Calculated properties

## tetragonal AgHg2GaSe4 (No. 121)
r2SCAN+rVV10 results
net magnetic moment: 0.00 μB/atom